Q: What does HSE06 hybrid DFT give for a (100)-oriented surface of monoclinic LaPtGe₃ (space group P2/m) (film 8.5 angstroms in thickness) (remark: doubtful: it includes the strain energy of another functional's geometry)?
A: The surface energy is 1.11 J/m².

Task: estimate the r2SCAN+SOC result for a (100)-oriented surface of monoclinic Pd₂Au₃Sn₂ (space group C2/m) (film 13.8 angstroms in thickness).
Answer: work function 4.53 eV

Q: What does MACE-MPA-0 (machine-learned potential) give for monoclinic PdNiGe₂ (space group P2₁/m)?
A: The volume is 15.1 Å³ per atom.

Q: What does DFT (PBEsol) give for a (010)-oriented surface of orthorhombic Y₂IrNi (space group Amm2) (film 7.7 angstroms in thickness)?
A: The work function is 3.29 eV.